RPA@r2SCAN predicts that VMo [Pm-3m, cubic] has a mixing energy relative to Mo and V in the Im-3m structure of -90.33 meV atom⁻¹.